DFT results

We ran PBEsol ΔSCF on r2SCAN+rVV10 geometries on a Br atom (in Br3Si; bonded to Si, and to Al of the surface) of reacted SiBr4 (split into Br3Si (on Al and Ni) and Br (on Al and Ni)) on bare NiAl(110) (coverage 1.08 per nm²) (remark: its lab check passed, but had no case like this; other products may be lower) and found that its EB(Br 3d5/2) (EF = 0, calibrated to one experimental line) is 69.33 eV.
When a Br atom (bonded to 3 Ru of the surface) of reacted HBr (split into Br (on Ru) and H (on Ru)) on 0.25 ML O(hcp)/Ru(0001)-(2×2) (coverage 0.99 per nm²) is calculated with RPBE ΔSCF on r2SCAN+rVV10 geometries (remark: other products may be lower), the EB(Br 3d5/2) (EF = 0, calibrated to one experimental line) is 69.21 eV.